Simulation summary

| formula | space group | theory | result |
|---|---|---|---|
| Mg3IrAl3Ge2 | P-62m, hexagonal | DFT-r2SCAN | mean Bader basin volume (Mg) 6.2 Å³; mean Bader basin volume (Ir) 40.5 Å³; mean Bader basin volume (Al) 8.9 Å³; mean Bader basin volume (Ge) 35.5 Å³ |
| strontium zinc oxide | P3121, trigonal | DFT-r2SCAN | field gradient Vzz (Sr) 5.60 ×10²¹ V/m²; field gradient's asymmetry (Sr) 0.81; quadrupole coupling size (Sr) 41.3 MHz; highest NQR line (Sr) 6.50 MHz; field gradient Vzz (Zn) -5.88 ×10²¹ V/m²; field gradient's asymmetry (Zn) 0.51 |
| Sr3Mg2In3 | Immm, orthorhombic | DFT-r2SCAN | states at the Fermi level 0.40 per eV per atom |
| Ba3V2S8 | R-3m, rhombohedral | r2SCAN+rVV10 shifted to the HSE06 gap | refractive index at 589 nm (across c) 3.07; refractive index at 589 nm (along c) 2.93 |
| KTl3(CO3)4 | R32, rhombohedral | DFT-r2SCAN | reflectance (450 nm) 9 %; reflectance (550 nm) 13 %; reflectance (633 nm) 12 %; reflectance (650 nm) 12 % |
| Ac2PtZn3 | Pmm2, orthorhombic | DFT-r2SCAN | mean Bader basin volume (Ac) 26.7 Å³; mean Bader basin volume (Pt) 29.0 Å³; mean Bader basin volume (Zn) 22.0 Å³ |
| Ca8MgCu2 | C2/m, monoclinic | DFT-r2SCAN | interband ε2 (0.5 eV) 104; interband ε2 (0.75 eV) 51; interband ε2 (1 eV) 29; interband ε2 (1.25 eV) 16; interband ε2 (1.5 eV) 11; interband ε2 (2 eV) 5.8 |
| LaMgPd | Pmma | DFT-r2SCAN | electrons per atom (filled shells, La 5d) 2.4; band centre from the Fermi level (filled shells, La 5d) -1.89 eV; electrons per atom (filled shells, La 4f) 0.2; band centre from the Fermi level (filled shells, La 4f) -1.81 eV; electrons per atom (filled shells, Pd 4d) 9.4; band centre from the Fermi level (filled shells, Pd 4d) -3.35 eV |